Simulation summary

tetragonal (P42/nmc) Hf0.5Zr0.5O2 with Er on 6.25% of the cation sites and compensating vacancies on 1.56% of the O sites (stress-free, one quasi-random Hf15Zr15Er2O63 cell) was studied in DFT-LDA (remark: not checked against measurements), where its shortest edge of the pseudocubic cell equals 5.030 Å, its middle edge of the pseudocubic cell equals 5.041 Å and its longest edge of the pseudocubic cell equals 5.088 Å.
monoclinic (P21/c) ZrO2 with Ti on 9.38% of the cation sites (stress-free, one quasi-random Zr29Ti3O64 cell) was studied in HSE06 hybrid DFT (remark: not checked against measurements), where its shortest edge of the pseudocubic cell equals 5.121 Å, its middle edge of the pseudocubic cell equals 5.164 Å and its longest edge of the pseudocubic cell equals 5.317 Å.
monoclinic P21/c Hf₀.₅Zr₀.₅O₂ with 12.5% cation-site Gd doping and 3.12% of O sites vacant for charge compensation (unstressed, disorder represented by a single Hf₁₄Zr₁₄Gd₄O₆₂ quasirandom cell) was studied in DFT (PBEsol) (remark: not checked against measurements), where its shortest edge of the pseudocubic cell equals 5.165 Å, its middle edge of the pseudocubic cell equals 5.220 Å and its longest edge of the pseudocubic cell equals 5.316 Å.
monoclinic P21/c Hf₀.₅Zr₀.₅O₂ with 6.25% cation-site Ga doping and 1.56% of O sites vacant for charge compensation (polar-phase (111) in-plane lattice, ε_∥ = +3%, this phase in its lowest-energy epitaxial orientation, single quasirandom Hf₁₅Zr₁₅Ga₂O₆₃ supercell) was studied in DFT (PBEsol) (remark: not checked against measurements), where its shortest edge of the pseudocubic cell equals 4.969 Å, its middle edge of the pseudocubic cell equals 5.141 Å and its longest edge of the pseudocubic cell equals 5.305 Å.
the antipolar Pbca phase of Hf₀.₅Zr₀.₅O₂ with Lu and Ta substituted on 12.5% and 12.5% of the cation sites, respectively (unstressed, disorder represented by a single Hf₁₂Zr₁₂Lu₄Ta₄O₆₄ quasirandom cell) was studied in r2SCAN meta-GGA (remark: not checked against measurements), where its shortest edge of the pseudocubic cell equals 5.027 Å, its middle edge of the pseudocubic cell equals 5.087 Å and its longest edge of the pseudocubic cell equals 5.245 Å.
Within r²SCAN+rVV10, t-phase (P42/nmc) HfO₂ with W dopants on 12.5% and compensating vacancies on 6.25% of the cation sublattice (unstressed, disorder represented by a single Hf₂₆W₄O₆₄ quasirandom cell) (remark: not checked against measurements; the tetragonal cell is distorted, and is tetragonal only on average) is found to have a shortest edge of the pseudocubic cell of 5.050 Å, a middle edge of the pseudocubic cell of 5.097 Å and a longest edge of the pseudocubic cell of 5.142 Å.
Within r2SCAN meta-GGA, monoclinic P21/c ZrO₂ with 3.12% cation-site Ba doping and 1.56% of O sites vacant for charge compensation (polar-phase (001) in-plane lattice, ε_∥ = -1%, this phase in its lowest-energy epitaxial orientation, single quasirandom Zr₃₁BaO₆₃ supercell) (remark: not checked against measurements) is found to have a shortest edge of the pseudocubic cell of 5.024 Å, a middle edge of the pseudocubic cell of 5.255 Å and a longest edge of the pseudocubic cell of 5.358 Å.
Within r2SCAN meta-GGA, antipolar orthorhombic (Pbca) Hf0.5Zr0.5O2 with Ti on 6.25% of the cation sites (clamped to the polar phase's (111) plane at +1% biaxial strain, in its own lowest orientation, one quasi-random Hf15Zr15Ti2O64 cell) (remark: not checked against measurements) is found to have a shortest edge of the pseudocubic cell of 5.036 Å, a middle edge of the pseudocubic cell of 5.087 Å and a longest edge of the pseudocubic cell of 5.266 Å.
Within HSE06 hybrid DFT, tetragonal P42/nmc Hf₀.₅Zr₀.₅O₂ with Y and Ta substituting 12.5% and 12.5% of the cations, respectively (unstressed, disorder represented by a single Hf₁₂Zr₁₂Y₄Ta₄O₆₄ quasirandom cell) (remark: not checked against measurements) is found to have a shortest edge of the pseudocubic cell of 5.098 Å, a middle edge of the pseudocubic cell of 5.109 Å and a longest edge of the pseudocubic cell of 5.193 Å.
Within DFT (PBEsol), monoclinic P21/c ZrO₂ doped with 6.25% Ge on the cation sites (polar-phase (111) in-plane lattice, ε_∥ = +2%, this phase in its lowest-energy epitaxial orientation, single quasirandom Zr₃₀Ge₂O₆₄ supercell) (remark: not checked against measurements) is found to have a shortest edge of the pseudocubic cell of 4.954 Å, a middle edge of the pseudocubic cell of 5.145 Å and a longest edge of the pseudocubic cell of 5.300 Å.
monoclinic P21/c Hf₀.₇₅Zr₀.₂₅O₂ with 6.25% cation-site Sr doping and 3.12% of O sites vacant for charge compensation (unstressed, disorder represented by a single Hf₂₃Zr₇Sr₂O₆₂ quasirandom cell) was studied in DFT-LDA (remark: not checked against measurements), where its shortest edge of the pseudocubic cell equals 5.064 Å, its middle edge of the pseudocubic cell equals 5.186 Å and its longest edge of the pseudocubic cell equals 5.234 Å.
tetragonal P42/nmc ZrO₂ with Al and W substituting 6.25% and 3.12% of the cations, respectively (unstressed, disorder represented by a single Zr₂₉Al₂WO₆₄ quasirandom cell) was studied in DFT (PBEsol) (remark: not checked against measurements; the tetragonal cell is distorted, and is tetragonal only on average), where its shortest edge of the pseudocubic cell equals 5.054 Å, its middle edge of the pseudocubic cell equals 5.060 Å and its longest edge of the pseudocubic cell equals 5.226 Å.
Within DFT (PBEsol), the antipolar Pbca phase of HfO₂ with Gd and Nb substituted on 6.25% and 6.25% of the cation sites, respectively (unstressed, disorder represented by a single Hf₂₈Gd₂Nb₂O₆₄ quasirandom cell) (remark: not checked against measurements) is found to have a shortest edge of the pseudocubic cell of 5.008 Å, a middle edge of the pseudocubic cell of 5.062 Å and a longest edge of the pseudocubic cell of 5.227 Å.
monoclinic HfO₂, space group P21/c, anion-doped with nitrogen (9.38% of anion sites) and containing 4.69% compensating oxygen vacancies (Hf₃₂O₅₅N₆ cell at its equilibrium lattice parameters) was studied in r2SCAN meta-GGA (remark: not checked against measurements), where its shortest edge of the pseudocubic cell equals 5.124 Å, its middle edge of the pseudocubic cell equals 5.162 Å and its longest edge of the pseudocubic cell equals 5.286 Å.
Within r2SCAN meta-GGA, monoclinic P21/c ZrO₂ doped with 9.38% Ce on the cation sites (unstressed, disorder represented by a single Zr₂₉Ce₃O₆₄ quasirandom cell) is found to have a shortest edge of the pseudocubic cell of 5.203 Å, a middle edge of the pseudocubic cell of 5.239 Å and a longest edge of the pseudocubic cell of 5.386 Å.
m-ZrO₂ (space group P21/c) with substitutional Y at 6.25% and Ce at 3.12% of cation sites plus charge-compensating vacancies at 1.56% of O sites (unstressed, disorder represented by a single Zr₂₉Y₂CeO₆₃ quasirandom cell) was studied in HSE06 hybrid DFT (remark: not checked against measurements), where its shortest edge of the pseudocubic cell equals 5.178 Å, its middle edge of the pseudocubic cell equals 5.217 Å and its longest edge of the pseudocubic cell equals 5.340 Å.
tetragonal (P42/nmc) Hf0.5Zr0.5O2 with Lu on 6.25% of the cation sites and Ta on 6.25% of the cation sites (stress-free, one quasi-random Hf14Zr14Lu2Ta2O64 cell) was studied in DFT-LDA (remark: not checked against measurements), where its shortest edge of the pseudocubic cell equals 5.020 Å, its middle edge of the pseudocubic cell equals 5.032 Å and its longest edge of the pseudocubic cell equals 5.102 Å.
Within r²SCAN+rVV10, tetragonal P42/nmc Hf₀.₅Zr₀.₅O₂ with Ga and Nb substituting 12.5% and 12.5% of the cations, respectively (unstressed, disorder represented by a single Hf₁₂Zr₁₂Ga₄Nb₄O₆₄ quasirandom cell) (remark: not checked against measurements; the tetragonal cell is distorted, and is tetragonal only on average) is found to have a shortest edge of the pseudocubic cell of 5.018 Å, a middle edge of the pseudocubic cell of 5.030 Å and a longest edge of the pseudocubic cell of 5.266 Å.
tetragonal (P42/nmc) HfO2 with Y on 12.5% of the cation sites and compensating vacancies on 3.12% of the O sites, with the dopants filling adjacent cation planes in turn, normal to the polar phase's a axis (Hf₂₈Y₄O₆₂ cell at its equilibrium lattice parameters) was studied in r²SCAN+rVV10 (remark: the tetragonal cell is distorted, and is tetragonal only on average), where its shortest edge of the pseudocubic cell equals 5.082 Å, its middle edge of the pseudocubic cell equals 5.113 Å and its longest edge of the pseudocubic cell equals 5.152 Å.
Within DFT-LDA, antipolar orthorhombic (Pbca) ZrO2 with Sr on 3.12% of the cation sites and compensating vacancies on 1.56% of the O sites (clamped to the polar phase's (111) plane at +2% biaxial strain, in its own lowest orientation, one quasi-random Zr31SrO63 cell) (remark: not checked against measurements) is found to have a shortest edge of the pseudocubic cell of 5.051 Å, a middle edge of the pseudocubic cell of 5.093 Å and a longest edge of the pseudocubic cell of 5.265 Å.
Within r²SCAN+rVV10, N-doped tetragonal (P42/nmc) HfO₂ with N on 3.12% of anion sites and charge-compensating O vacancies on 1.56% of O sites (epitaxially constrained to the polar phase's +2% biaxially strained (111) plane, in its own most stable orientation, Hf₃₂O₆₁N₂ cell) (remark: not checked against measurements; the tetragonal cell is distorted, and is tetragonal only on average) is found to have a shortest edge of the pseudocubic cell of 5.068 Å, a middle edge of the pseudocubic cell of 5.103 Å and a longest edge of the pseudocubic cell of 5.182 Å.
Within DFT-LDA, antipolar orthorhombic (Pbca) Hf0.5Zr0.5O2 with Al on 6.25% of the cation sites and compensating vacancies on 1.56% of the O sites (clamped to the polar phase's (111) plane at +3% biaxial strain, in its own lowest orientation, one quasi-random Hf15Zr15Al2O63 cell) (remark: not checked against measurements) is found to have a shortest edge of the pseudocubic cell of 5.022 Å, a middle edge of the pseudocubic cell of 5.062 Å and a longest edge of the pseudocubic cell of 5.222 Å.
Ca-substituted polar orthorhombic Hf₀.₅Zr₀.₅O₂ with Ca on 3.12% of cation sites and 1.56% of the O sites vacant to compensate it (polar-phase (111) in-plane lattice, ε_∥ = +1%, this phase in its lowest-energy epitaxial orientation, single quasirandom Zr₁₆Hf₁₅CaO₆₃ supercell) was studied in DFT (PBEsol) (remark: not checked against measurements), where its shortest edge of the pseudocubic cell equals 5.063 Å, its middle edge of the pseudocubic cell equals 5.091 Å and its longest edge of the pseudocubic cell equals 5.265 Å.
monoclinic P21/c Hf₀.₅Zr₀.₅O₂ doped with 6.25% Ge on the cation sites (polar-phase (001) in-plane lattice, ε_∥ = +3%, this phase in its lowest-energy epitaxial orientation, single quasirandom Hf₁₅Zr₁₅Ge₂O₆₄ supercell) was studied in r²SCAN+rVV10 (remark: not checked against measurements), where its shortest edge of the pseudocubic cell equals 5.063 Å, its middle edge of the pseudocubic cell equals 5.168 Å and its longest edge of the pseudocubic cell equals 5.436 Å.